First-principles data

crystal, space group, system, theory, lowest optical phonon at the zone centre (negative if imaginary) [cm⁻¹]
rutile TiO2, -, "(001) biaxial strain, ε = -2%", DFT (PBEsol), 91.17
trigonal In3GaTe2Se2, No. 156, -1.5% [1-100] uniaxial strain, r2SCAN+rVV10, 16.29
In2PSb, P-4m2, +1.2% shear strain between [100] and [001], DFT (PBEsol), 43.85
rhombohedral SrCaO2, No. 166, -, CHGNet 0.3.0 (machine-learned potential), 104.1